Formula; System; Theory; Remark; a_iso(¹⁷O) [MHz]; ¹⁷O anisotropic HFCC A_aniso (A∥ = A_iso + 2A_aniso) [MHz]
m-HfO2; Sn–Nb defect pair (Sn_{Hf}–Nb_{Hf}), charge -2, spin 1/2, about C1 symmetry, nucleus: O with 1 Hf at 2.01 Å, 1 Nb at 2.02 Å and 1 Sn at 2.25 Å, 2.02 Å from the atom with the most spin; r2SCAN on HSE06 geometries; in a test radical the isotropic part was over 25% off the all-electron value; 1.05; -4.50